Computed values

| Crystal | Symmetry | Theory | Mean distance from the F site to its first shell of neighbours [Å] |
|---|---|---|---|
| monoclinic C₆H₄FNO | P2₁, #4 | rVV10 | 1.372 |
| monoclinic C₁₂F₈AuN₅O₃ | C2, #5 | rVV10 | 1.327 |
| monoclinic C₁₂F₈N₄O₂ | C2/m, #12 | r2SCAN+D3(BJ) | 1.314 |